Simulation summary

Calculations on interstitial hydrogen close to the interface of m-HfO₂(001) with amorphous SiO₂ (distance to interface 2: 2.3 Å, in m-HfO₂, CN = 1 with O for charge +1, CN = 2 with Hf for charge -1) with HSE (remark: one site in one model; one charge is only metastable; its depth differs with its charge; this method missed its lab check) yield a (+1/0) charge transition level above the VBM of monoclinic HfO₂ of 6.43 eV, an E_C(m-HfO₂) − E(+1/0) of -0.75 eV, a (+1/0) charge transition level above the VBM of amorphous SiO₂ of 7.03 eV and a trap depth below the conduction band of amorphous SiO₂, +1/0 transition of 0.44 eV.